Computed values

Within SevenNet-l3i5 (machine-learned potential), aluminum monoxycarbide (space group #160) is found to have a bulk modulus B of 148 GPa.

cubic cesium germanium iodide (space group #221) was studied in PBEsol, where its bulk modulus B equals 22 GPa.

Within SevenNet-l3i5 (machine-learned potential), VRuSi (space group F-43m) is found to have a bulk modulus B of 206 GPa.

Within Stillinger-Weber (force field), Zn2SeTe (space group P3m1) is found to have a bulk modulus B of 78 GPa.

the barium calcium zirconium oxide BaCaZr₂O₆ (space group #63) was studied in rigid-ion Morse (force field), where its bulk modulus B equals 166 GPa.

Within r²SCAN, RbBiO3 (space group Pm-3m) is found to have a bulk modulus B of 103 GPa.

Within SevenNet-0 (machine-learned potential), N₂OZr₂ (space group #139) is found to have a bulk modulus B of 132 GPa.

ORbSeY (space group #25) (at the lattice parameters of RbLaOSe) was studied in PBEsol, where its bulk modulus B equals 23 GPa.